Simulation summary

Crystal & Space group & Case & Theory & Remark & Result \\
\hline
SiH₃ adsorbed on Si-terminated t-MoSi₂(112) & - & - & rev-vdW-DF2 & - & shortest bond from adsorbate Si to surface Si 2.35 Å; intra-adsorbate Si–H bond length 1.50 Å \\
gaseous GeN⁺ & - & triplet, cation of: germanium mononitride & ωB97X-D3(BJ) & - & zero point energy (ZPE) 0.042 eV; harmonic vibrational frequency 673 1/cm \\
methylated amorphous SiO2 (a model of SiOCH), with 2.8 Si-CH3 and 1.4 OH per nm² & - & reaction [C5H7O2]* + MoO2Cl2 → Cl* + [C5H7O2]MoO2Cl* at a full inhibitor layer of acetylacetone (enol) (bound by Hacac + OH* → C5H7O2* + H2O; 0.7 per nm²), 1.45 nm² cell, gas at 10 Pa & transition-state theory on rev-vdW-DF2//r2SCAN+rVV10 & not checked against measurements; from a constrained structure, not a true saddle; one patch of a glass that a learned potential made; the slab may have a lower form; with estimated vibrations & log10 of the rate constant from the adsorbed state in s⁻¹ at 400 °C -3.7 \\
amorphous mixed oxide of indium, gallium and zinc in the atomic proportions 3:1:2 & - & In atom (neighbours O at 2.04, 2.10, 2.12 and 2.23 Å; H at 1.77 Å; nearest metal Zn at 2.99 Å; 1.77 Å from the defect) at an O vacancy holding one H (charge +1; as H on metal; the missing O was bonded to 4 In; nearest metals In at 2.0 Å, In at 2.3 Å, In at 2.4 Å, In at 2.4 Å and In at 3.4 Å) & LAK ΔSCF on r2SCAN geometries & not checked against measurements; a learned potential made the glass; the structure isn't a minimum in HSE06; includes a lasting rearrangement of the glass; without the cell's charged background, about 0.2 eV higher per unit of positive charge & In 3d XPS binding energy shift vs. the mean over In atoms in the defect-free film 0.11 eV \\
4H-SiC:Te (P63mc, [Te] = 1.3×10²¹ cm⁻³, 2.78% of C sites) & - & periodic array of neutral dopants, site beside 4 Si (hexagonal), at the undoped r2SCAN lattice, site symmetry m, no spin-orbit coupling & HSE06 on r2SCAN geometries & not checked against measurements; another form is close in energy, and other methods may prefer it & theoretical energy gap between the highest occupied and lowest unoccupied bands of the doped cell on the k-point mesh 0.713 eV \\
amorphous mixed oxide of indium, gallium and zinc in the atomic proportions 1:3:2 & - & 12 In atoms, quenched structure 3, no defects & r²SCAN & not checked against measurements; a learned potential made the glass & initial-state ΔBE(In 1s), avg. of the 6 atoms bonded to 5 O vs. avg. of all In 0.17 eV; initial-state ΔBE(In 1s), avg. of the 6 atoms bonded to 6 O vs. avg. of all In -0.17 eV \\
orthorhombic Pd₃B & Pnma, no. 62 & - & optB88-vdW//rev-vdW-DF2 & not checked against measurements; counts from a falsely ferromagnetic state of an element & E_f -0.23 eV atom⁻¹ \\
Ta₂Br₁₀ sublimation to TaBr₅ vapor (per 1/2 mol of Ta₂Br₁₀) & - & molecular crystal in the C2/m structure, primitive cell of 3 formula units & PBE0-D4//rev-vdW-DF2 & the same calculation in rev-vdW-DF2 missed its lab check on differences between like compounds & electronic energy change on sublimation (no vibrational terms) 100.3 kJ mol⁻¹; heat of sublimation at 298 K 95.4 kJ mol⁻¹ \\
the aqueous cleavage of the Si-Br bond of SiH3-Br by OH⁻ & - & 3 further explicit waters, etchant at 1 mol/L, direct path with no adduct & ωB97M-V/SMD//B3LYP-D4 & this method missed its lab check; no saddle was found, so a constrained structure stands in for it; in ωB97M-V/SMD it lies below a neighboring minimum, so is no barrier from that side & Gibbs energy of activation Δ‡G at 25 °C referenced to the separated reactants (Si–O bond making, Si–Br bond breaking, hydrogen transfer) 29.6 kJ mol⁻¹ \\
amorphous In-Ga-Zn oxide (In:Ga:Zn = 2:1:2) & - & Zn atom (bonded to 4 O; 3.14 Å from the defect) at an O vacancy holding one H (charge +1; as H on metal; the missing O was bonded to 2 In, 1 Ga and 1 Zn; nearest metals Zn at 1.9 Å, In at 2.2 Å, Ga at 2.4 Å, In at 2.6 Å and Zn at 3.1 Å) & r²SCAN & not checked against measurements; a learned potential made the glass; without the cell's charged background, about 0.2 eV higher per unit of positive charge; with the core hole its sign may differ & initial-state contribution to the Zn 1s binding energy shift from the average over Zn atoms in the defect-free film 0.04 eV; defect-induced initial-state shift in the Zn 1s binding energy of the same atom 0.14 eV \\
Cl₂/monoclinic HfO₂(1̄11) adsorption system, bare surface & - & molecular adsorbate, areal density 0.76 nm⁻² & r2SCAN+rVV10 & at best metastable, as a reacted form is lower in r2SCAN+rVV10 & surface distortion energy 0.10 eV; distortion energy of the adsorbate, E_dist,ads 0.05 eV; adsorbate-slab interaction energy, excluding deformation energies -0.91 eV; nonlocal vdW term of the adsorption energy -0.25 eV; change in zero-point energy upon adsorption 0.02 eV; highest harmonic vibrational frequency of the adsorbate 415 1/cm \\
gas-phase dissociative electron attachment e⁻ + TiCp → Ti + Cp⁻ & - & - & r2SCAN-D4//ωB97X-D3(BJ) & not checked against measurements; a ground state's spin is unsure & thermochemical onset at 0 K 2.38 eV \\